Sc₈PdZn₂ in C2/m
functional: DFT-r2SCAN
G: 27.1 GPa
Young's modulus of elasticity: 72.0 GPa
Poisson's ratio: 0.33
theoretical density: 4.24 g/cm³
hydrostatic bulk modulus: 70.2 GPa
elastic anisotropy (universal index): 1.6